Crystal	Symmetry	System	Theory	Remark	Result
monoclinic zirconium dioxide	P21/c, No. 14	C–Si defect pair (C_{O}–Si_{Zr}), in its lowest form at each charge	DFT-HSE06	not checked against measurements	charge-state +2 relaxation volume, Fermi level pinned to the valence band edge -1.8 Å^3; V_rel (q = +2, E_F = CBM) -2.9 Å^3; dE_f/dε_∥ ((001) biaxial strain, tension positive, charge state +2, E_F = E_VBM) -19 meV/%; dE^f/dε under [100] uniaxial tension, charge state +2, E_F = E_V -47 meV/%
(100) HfF4	-	ligand transfer F* + SiCl4 → Cl* + SiFCl3, which hands Cl to a top Hf atom (originally bonded to 6 F; already with 1 Cl in place of as many F), 1.52 nm² cell	r2SCAN+rVV10	-	Cl-Hf separation at the saddle point (bond formed in the reaction) 2.66 Å; Si-F separation at the saddle point (bond formed in the reaction) 1.86 Å; silicon-chlorine distance in the transition-state geometry, for the bond that breaks 2.38 Å; lower bound on the imaginary frequency of the transition state 74 cm⁻¹
wurtzite AlN co-doped with Mg (16.7% of cation sites) and Hf (16.7% of cation sites)	-	(0001) film at +3% biaxial strain, one quasi-random Al32Mg8Hf8N48 cell, uniform polarization reversal through the layered hexagonal structure	r2SCAN+rVV10	not checked against measurements	ferroelectric switching energy barrier 84.2 meV per formula unit; energy of the polarization-reversed state with respect to the starting state, for a fixed dopant arrangement -6.0 meV per formula unit; spontaneous polarization P_s (half the switched charge along c) 95.0 μC/cm2
orthorhombic platinum silicide	Pnma, No. 62	N at a vacancy of Pt near Pt on Si's site	DFT-PBEsol	not checked against measurements; the crystal distorts easily, so it may depend on the cell; may not be converged with the cell's size; may depend on the cell's size	formation energy relative to that of off-center N on Si's site -1.27 eV
SiHCl3 adsorbed on the Si-terminated (10-12) face of NbSi2 after preadsorption of 3.9 CH3O species per nm²	-	1.53 nm² cell	rev-vdW-DF2	it may split as it lands	longest chlorine-silicon bond length in the adsorbate 2.06 Å; intra-adsorbate Si–H bond length 1.48 Å
non-crystalline Ga2O3	-	O atom (bonded to 3 Ga; 2.77 Å from the defect) at interstitial H (charge -1; as H on metal; nearest metals Ga at 1.6 Å, Ga at 2.0 Å, Ga at 3.1 Å, Ga at 3.6 Å and Ga at 3.6 Å)	HSE06 on r2SCAN geometries	such values missed their lab check; a learned potential made the glass; usually not the lowest form at this charge	¹⁷O quadrupolar coupling constant C_Q 6.55 MHz
amorphous mixed oxide of indium, gallium and zinc in the atomic proportions 2:1:3	-	O atom (bonded to 2 In, 1 Ga and 1 Zn at 1.98 to 2.22 Å), defect-free, quenched sample 3	r2SCAN with semicore states	such values missed their lab check; a learned potential made the glass	¹⁷O quadrupolar coupling constant C_Q 3.93 MHz
vacuum-separated HfO2 (210) slab containing 8 cation planes and constructed from the antipolar orthorhombic structure (space group Pbca)	-	indexed on a 10.0 × 5.2 × 5.0 Å cell, with 3 H2O taken up on each face per 73 Å² cell	LDA on r2SCAN+rVV10 geometries	not checked against measurements	E_form from bulk monoclinic P21/c and free molecular H2O at 0 K 161.4 meV per cation; bulk energy of the parent phase with respect to monoclinic P21/c bulk 28.9 meV per cation
4H-silicon carbide	P63mc, No. 186	substitutional Ca impurity at the C site, 4H polytype, hexagonal (h) C site, charge +3, 1 unpaired electron, Ca relaxed off the site, no free-carrier scattering, 1e20 defects/cm³	PBEsol (partly with r2SCAN force constants) + T-matrix and Boltzmann transport	the same calculation in r2SCAN missed its lab check on dopants that give free carriers; the defect's scattering is probably a little low; leaves out scattering by the defect's spin or reorientation; rough, as its electronic state depends on the k-points	mean phonon scattering rate at 2 THz due solely to defect-induced IFC changes 1.2 ns⁻¹; mean phonon scattering rate at 3 THz due solely to defect-induced IFC changes 23 ns⁻¹; mean phonon scattering rate at 4 THz due solely to defect-induced IFC changes 160 ns⁻¹; mean phonon scattering rate at 6 THz due solely to defect-induced IFC changes 150 ns⁻¹; mean phonon scattering rate at 8 THz due solely to defect-induced IFC changes 200 ns⁻¹; mean phonon scattering rate at 12 THz due solely to defect-induced IFC changes 170 ns⁻¹
low-cristobalite SiO2 (101) facet terminated by single silanols at 4.9/nm²	-	surface O atom (bonded to Si, and to Zn of the adsorbate; 0.4 Å below the adsorbate-free surface's top heavy atom) beside the adsorbed product of the step O-ZnCl* + Sb(SiMe3)3 → O-Zn(Sb(SiMe3)2)* + SiMe3Cl (earlier: ZnCl2 binds at O-H and loses Cl as HCl), coverage 0.61 per nm²	r2SCAN on r2SCAN+rVV10 geometries	the product may have lower forms; less sure, as electrons probably drifted into a level that the hole pulls down	net Bader charge of the core-ionized oxygen atom, core-hole charge included -0.85 e
5-atom Pd cluster on the Ir(111) surface	-	unreacted with the surface	DFT-PBEsol	the same calculation in r2SCAN+rVV10 missed its lab check	heaped or upright minus flat-lying energy difference 1.20 eV
amorphous mixed oxide of indium, gallium and zinc in the atomic proportions 2:1:1	-	O atom (bonded to 3 In; 3.10 Å from the defect) at an O vacancy holding one H (charge -1; as H on metal; the missing O was bonded to 2 In and 1 Ga; nearest metals In at 2.0 Å, In at 2.1 Å, Ga at 2.1 Å, Zn at 2.7 Å and Zn at 3.2 Å)	LAK on r2SCAN geometries	such values missed their lab check; a learned potential made the glass; it may ionize in a larger cell; metals trap two of the electrons, and in HSE06 such forms are almost never as stable as charge +1	¹⁷O quadrupolar coupling constant C_Q 4.89 MHz
the gas-phase ion-pair formation e⁻ + MoO(NMe2)2 → MoO(NMe2)⁻ + NMe2⁺ (rearranged) + e⁻	-	-	ωB97M-V//ωB97X-D3(BJ)	not checked against measurements	minimum energy thermochemically required for the reaction at 0 K 8.19 eV
ligand-exchange pathway from CuI + SiH2Cl2 to CuH + SiHCl2I in the gas phase	-	-	collision-limit rate theory on ωB97M-V//ωB97X-D3(BJ)	not checked against measurements; no saddle was found, and the real rate may be far lower; a second search found a slower path, over a saddle	log10 of an upper limit on the reaction probability per collision at 100 °C in the high-pressure limit -12.5; log10 of an upper limit on the reaction probability per collision at 200 °C in the high-pressure limit -9.8; log10 of an upper limit on the reaction probability per collision at 300 °C in the high-pressure limit -8.1; log10 of an upper limit on the reaction probability per collision at 400 °C in the high-pressure limit -6.9
the gas-phase dissociative electron attachment e⁻ + AsPhCl2 → AsPhCl⁻ + Cl	-	-	CCSD(T)//ωB97X-D3(BJ)	not checked against measurements	minimum energy thermochemically required for the reaction at 0 K 1.45 eV
an extra Au atom in hydrogenated amorphous silicon nitride (SiN:H) with 20% H	-	mean over cells' lowest sites	DFT-r2SCAN	not checked against measurements; the glass is a bond-switching model; the guest binds to a flaw of the glass in some cells	E(+1/-1) - E_VBM 2.02 eV
cubic zirconium carbide	Fm-3m, No. 225	in shear on (111) along [11-2], other stresses relaxed	DFT-r2SCAN	past the first instability in r2SCAN	true stress in shear at 17.5% strain 30.0 GPa; true stress in shear at 21% strain 34.9 GPa; true stress in shear at 24.5% strain 39.1 GPa; true stress in shear at 28% strain 42.7 GPa; true stress in shear at 31.5% strain 45.6 GPa; true stress in shear at 35% strain 47.6 GPa
the reaction CH3CH2I* → C2H5* + I* on Ru(0001) precovered with 9.8 O per nm²	-	1.02 nm² cell	rev-vdW-DF2	this method missed its lab check on clean surfaces' barriers; a structure isn't fully relaxed	forward barrier E_a,fwd, referenced to the adsorbed reactant 0.70 eV; change in transition-state energy from the clean surface, with both energies relative to the gas 0.80 eV
the reaction CH3* → CH2* + H* on Si-terminated NiSi2(111) precovered with 3.5 CH3 per nm²	-	1.15 nm² cell	RPBE//rev-vdW-DF2	-	forward barrier E_a,fwd, referenced to the adsorbed reactant 1.83 eV; reverse activation energy relative to the separately adsorbed products 0.84 eV; change in transition-state energy from the clean surface, with both energies relative to the gas -0.01 eV
adsorbate-free (0001) surface of the α polymorph of Al2O3	-	band of the C-H stretch of CH3 bonded to N (the lower in wavenumber of 2 such; 4 modes per cell) at the reacting site after the step SiMe2(NMe2)2 → SiMe2(NMe2)* + NMe2*, 1.4 nm² cell	r2SCAN+rVV10	such values missed their lab check in r2SCAN+rVV10; other bonds also changed, which the equation doesn't show; the product may have lower forms	harmonic wavenumber of the lowest mode in the band 2868 cm⁻¹; highest harmonic frequency in the band 2913 cm⁻¹; harmonic vibrational wavenumber for light polarised along the surface normal 2900 cm⁻¹; harmonic frequency ω as probed by a surface-parallel IR field 2876 cm⁻¹
polar orthorhombic HfO2 (space group 29) with cation-site La at 6.25% and compensating O vacancies on 1.56% of the O sublattice	-	(001) film at 0% biaxial strain, one quasi-random Hf30La2O63 cell, single domain, axis 1 the long one and 3 along the polarization as counted from fluorite	r2SCAN+rVV10	not checked against measurements	33 component of the piezoelectric stress tensor e -1.45 C/m2; 31 component of the piezoelectric stress tensor e -1.62 C/m2; 32 component of the piezoelectric stress tensor e -1.52 C/m2; 15 component of the piezoelectric stress tensor e -0.30 C/m2; 24 component of the piezoelectric stress tensor e 0.58 C/m2
orthorhombic rhodium silicide	Pnma, No. 62	single additional Pd atom, having taken the site of one Rh, which it pushed off	DFT-r2SCAN	-	Pd Bader charge -0.61 e; local magnetic moment on Pd 0 μ_B; defect relaxation volume 21.9 Å^3; nearest Pd–Si separation 2.34 Å; nearest Pd–Rh separation 2.59 Å
amorphous mixed oxide of indium, gallium and zinc in the atomic proportions 1:2:1	-	O atom (bonded to 2 Ga and 1 Zn; 3.69 Å from the defect) at interstitial H (charge +1; as a hydroxyl; nearest metals Ga at 2.5 Å, Ga at 2.5 Å, Zn at 2.9 Å, In at 3.0 Å and In at 3.9 Å)	DFT-r2SCAN	such values missed their lab check; a learned potential made the glass	¹⁷O quadrupolar coupling constant C_Q 5.15 MHz; asymmetry η_Q of the quadrupole coupling tensor 0.39
hydroxylated hexagonal La2O3(0001), with 10.0 OH per nm²	-	surface O atom (bonded to O and 3 La; 2.6 Å below the adsorbate-free surface's top heavy atom) beside reacted Cl2 (split into 2 × Cl (on La)), coverage 0.83 per nm²	r2SCAN ΔSCF on r2SCAN+rVV10 geometries	its lab check passed, but had no case like this; one of several forms of this termination; the surface is metastable, as it has a lower form; other products may be lower; a little less sure, as it converged slowly	E_B(O 1s) (adsorbate-free surface E_vac = 0, calibrated to one experimental line) 534.86 eV